Ag$_{3}$Au$_{4}$Ga$_{4}$ in P$\bar{1}$ was studied in r2SCAN, where its ΔH$_{f}$ equals -0.08 eV/atom.